r2SCAN+rVV10 run on K2ZrTeO6 (space group Fm-3m) finished: G-modulus = 117 GPa, elastic modulus (E) = 286 GPa
DFT (r2SCAN) run on hexagonal Zr3Nb2Si3 (space group P63/mcm, no. 193) finished: G-modulus = 90 GPa, elastic modulus (E) = 226 GPa
r2SCAN+rVV10 run on ε-GaSe finished: G-modulus = 20 GPa, elastic modulus (E) = 49 GPa
r2SCAN+U run on orthorhombic MgCo2Tc2O8 (space group Imm2, no. 44) finished: G-modulus = 65 GPa, elastic modulus (E) = 168 GPa
DFT (r2SCAN) run on IrSb6O12 (space group R-3) finished: G-modulus = 14 GPa, elastic modulus (E) = 35 GPa
r2SCAN+rVV10 run on rhombohedral HgCdTeSe (space group R3m, no. 160) finished: G-modulus = 13 GPa, elastic modulus (E) = 36 GPa
DFT (r2SCAN) run on Fe5Pt4 (space group I4/mmm) finished: G-modulus = 64 GPa, elastic modulus (E) = 175 GPa
DFT (r2SCAN) run on Cu2Fe3S10 (space group P1) finished: G-modulus = 87 GPa, elastic modulus (E) = 209 GPa